Simulation summary

1. cubic magnesium silicide: PET-OMAD-S (machine-learned potential) formation energy per atom -0.16 eV per atom [observed: formation enthalpy -63.59 kJ/mol, or -0.2197 eV/atom (cubic)]
2. InCo$_{2}$ (space group P6$_{3}$/mmc): r2SCAN formation energy per atom 0.33 eV per atom
3. L12 Rh$_{3}$V: TPSS formation energy per atom -0.38 eV per atom
4. RhIrBaO$_{6}$ (space group P$\bar{3}$1c): PBEsol formation energy per atom -1.35 eV per atom